| Formula | Space group | Case | Theory | Result |
|---|---|---|---|---|
| Sr2Cu3O5 | Cmmm | uniaxial [100] strain of -0.8% | HSE06 | calculated band gap 0.00 eV |
| Fe6BP2 | P-62m | ISPIN = 1 | r²SCAN | average volume per atom 9.8 Å³/atom |